Calculated properties

tetragonal YPdAs (space group P4/nmm, tetragonal), Sb_As, on 1 of 8 sublattice sites; SOGGA; average DOS within approximately ±0.4 eV of the Fermi level: 0.200 states/eV per atom
Sr3Pd2As3 (space group P21/m), neutral Sr vacancy (9-fold site), 32-atom cell; DFT-r2SCAN; average DOS within approximately ±0.4 eV of the Fermi level: 0.436 states/eV per atom
hexagonal Fe₃Ge, Mn_Fe, on 1 of 18 sublattice sites; DFT-HSE06; average DOS within approximately ±0.4 eV of the Fermi level: 0.364 states/eV per atom; spin polarization P close to the Fermi level: -28.76 %; net spin magnetization integrated over the cell: 49.43 μB; maximum site-projected spin moment: 3.493 μB
CaZn2Al2 (space group P4/nmm), Sn substituting for Zn (5-fold site), 25% Sn; SCAN; average DOS within approximately ±0.4 eV of the Fermi level: 0.280 states/eV per atom